First-principles data

Task: estimate the PBEsol (partly with r2SCAN force constants) + T-matrix and Boltzmann transport result for Co on C's site in 3C-SiC in F-43m (charge +1, Co relaxed off the site, like an interstitial beside a vacancy, no free-carrier scattering) (remark: the same calculation in r2SCAN missed its lab check on dopants that give free carriers; the defect's scattering is probably a little low; may not be converged in the phonon mesh; from a small supercell, whose images affect the defect strongly; rough, as a distortion around the defect is nearly unstable).
Answer: lattice thermal conductivity at 300 K (1e17 defects/cm³) 479 W/(m K), lattice thermal conductivity at 300 K (1e18 defects/cm³) 453 W/(m K), lattice thermal conductivity at 300 K (1e19 defects/cm³) 329 W/(m K) and lattice thermal conductivity at 300 K (1e20 defects/cm³) 125 W/(m K)